Simulation summary

Calculations on the etch step (*Si)2(*SiH)SiH + H2O(g) + NH3(g) → (*Si)2(*SiH)Si(OH) + H2(g) + NH3(g) (H2O replacing H, with NH3 as the proton's relay) on Si(100)-(2×1), with one H on each dimer atom (1.18 nm² cell) with ωB97M-V//r²SCAN+rVV10 (remark: r2SCAN+rVV10 missed its lab check on barriers; the saddle may be that of another motion) yield an intrinsic barrier from the adsorbed state of 0.91 eV, an energy of the transition state relative to the isolated reactants of 0.21 eV, a reverse activation energy from the adsorbed products of 1.21 eV and a max_(i<j) (E_j − E_i) along the reaction path, including desorption of 0.98 eV.
Calculations on the etch step (*O)SiF3 + CF2(g) → SiF3-CF2-*O (CF2 inserting into the Si-O back bond; once the site has reacted with 2 HF) on α-cristobalite SiO2(101) surface with 4.9 single silanols/nm² (1.63 nm² surface cell) with HSE06-D3(BJ)//r²SCAN+rVV10 with a ωB97M-V cluster correction (remark: r2SCAN+rVV10 missed its lab check on barriers) yield a ΔE‡ relative to the adsorbed reactants of 1.07 eV, an E(TS) − E(separated reactants) of 0.74 eV and a ΔE‡_rev of 1.31 eV.